Q: What does r²SCAN give for Pb2Hg2ZnS5 [I-4m2] (remark: doubtful)?
A: The hole mass (harmonic mean over directions) is 0.859 m_e.

Q: What does r²SCAN give for Sr2ZnO2Br2 [C2/m] (remark: doubtful: two programs disagree under PBEsol)?
A: The hole mass (harmonic mean over directions) is 1.817 m_e.

Task: estimate the BEEF-vdW result for Cd6SSe2Te3 [Pm].
Answer: hole mass (harmonic mean over directions) 0.162 m_e

Task: estimate the PBEsol+U result for BaFeAsO6 [P312] (remark: not the ground state).
Answer: hole mass (harmonic mean over directions) 2.629 m_e and largest spin moment on one atom 2.846 μB

Q: What does r²SCAN+D3(BJ) give for Si5GeP6 [Cm]?
A: The hole mass (harmonic mean over directions) is 0.380 m_e, the highest zone-centre vibration of the computed cell is 556.4 cm⁻¹ and the energy of mixing from SiP and GeP in the R-3m structure is 1.585 meV/atom.

Q: What does MVS give for Sr3LaY3O9 [R3] (remark: doubtful)?
A: The hole mass (harmonic mean over directions) is 2.252 m_e.

Task: estimate the PBEsol result for Cd2Pb2ZnSe5 [R3m] (remark: doubtful).
Answer: hole mass (harmonic mean over directions) 0.752 m_e

Q: What does PBEsol give for CaPbSeO6 [P312] (remark: doubtful)?
A: The hole mass (harmonic mean over directions) is 4.296 m_e.

Task: estimate the WC result for TlNaCu2Se2 [P-3m1] (remark: doubtful: the gap is so narrow that the bands may be inverted).
Answer: hole mass (harmonic mean over directions) 0.108 m_e

Q: What does AK13 give for TaIrSi [F-43m]?
A: The hole mass (harmonic mean over directions) is 0.735 m_e.

Task: estimate the LDA result for RbSnH2 [C2] (remark: doubtful).
Answer: hole mass (harmonic mean over directions) 1.263 m_e

Task: estimate the rev-vdW-DF2 result for CsNaK4I6 [C2/m].
Answer: hole mass (harmonic mean over directions) 1.070 m_e

Q: What does AM05 give for Pb3HgSe2Te2 [P3m1] (remark: doubtful)?
A: The hole mass (harmonic mean over directions) is 0.505 m_e.

Q: What does BEEF-vdW give for InBiSb2Se2Te4 [Pm]?
A: The hole mass (harmonic mean over directions) is 0.329 m_e.

Task: estimate the PBEsol+U result for ordered Mg0.25Zn0.75Se [Pmm2].
Answer: hole mass (harmonic mean over directions) 0.313 m_e

Task: estimate the r²SCAN+D3(BJ) result for Ga6Se5S [Cm].
Answer: hole mass (harmonic mean over directions) 0.332 m_e, highest zone-centre vibration of the computed cell 323.2 cm⁻¹ and energy of mixing from GaS and GaSe in the R-3m structure 2.515 meV/atom